Computed values

[DFT (PBE)] PtSi, (010)-oriented film, about 7 Å thick: density of states within about 0.2 eV of the Fermi level = 0.381 states/eV per atom
[DFT (PBE)] WC (Cmcm, no. 63), (001) surface plane, 8.9 Å film: density of states within about 0.2 eV of the Fermi level = 0.556 states/eV per atom